{"compound": "Y₂Ni₄GaSi₃", "space_group": "No. 115", "method": "r²SCAN", "compression modulus [GPa]": 144}
{"compound": "ScNiZn₅", "space_group": "No. 123", "method": "r²SCAN", "compression modulus [GPa]": 94}
{"compound": "Rh₃Pb₂Se₂", "space_group": "No. 166", "method": "r²SCAN", "compression modulus [GPa]": 89}
{"compound": "ZnGaAlSe₄", "space_group": "No. 82", "method": "r²SCAN", "compression modulus [GPa]": 46}
{"compound": "Sc₆InSn", "space_group": "No. 123", "method": "r²SCAN", "compression modulus [GPa]": 68}
{"compound": "Y3RhAg2", "space_group": "P-3m1", "method": "r²SCAN", "compression modulus [GPa]": 85}
{"compound": "In₂P₂S₆", "space_group": "No. 7", "method": "r2SCAN+rVV10", "compression modulus [GPa]": 19}
{"compound": "Ca₂HfZrP₄", "space_group": "No. 10", "method": "r²SCAN", "compression modulus [GPa]": 87}
{"compound": "rock-salt SnP", "space_group": "Fm-3m", "method": "r²SCAN", "compression modulus [GPa]": 82}
{"compound": "Sc₃As₂S", "space_group": "No. 164", "method": "r²SCAN", "compression modulus [GPa]": 94}
{"compound": "Ca(H₂SO₄)₂(HSO₄)₂", "space_group": "No. 2", "method": "r2SCAN+rVV10", "compression modulus [GPa]": 19}
{"compound": "Ca₅Mg", "space_group": "No. 123", "method": "r²SCAN", "compression modulus [GPa]": 20}
{"compound": "MgTiNi₂Bi₂", "space_group": "No. 122", "method": "r²SCAN", "compression modulus [GPa]": 100}
{"compound": "La₃Ni₄Al₂", "space_group": "No. 12", "method": "r²SCAN", "compression modulus [GPa]": 81}
{"compound": "ZrNb₃V₈", "space_group": "No. 156", "method": "r²SCAN", "compression modulus [GPa]": 182}
{"compound": "Sc₅ZnGa₄", "space_group": "No. 123", "method": "r²SCAN", "compression modulus [GPa]": 84}